Calculated properties

Ni(Me-amd)2 adsorbed on Al/Ni-terminated NiAl(110) precovered with 4.9 CN per nm², 1.64 nm² cell, Me-amd: N,N'-dimethylacetamidinate by rev-vdW-DF2 -> shortest Ni–Al bond length between adsorbate and surface 2.60 Å, length of the Ni–N bond in the adsorbed state 1.94 Å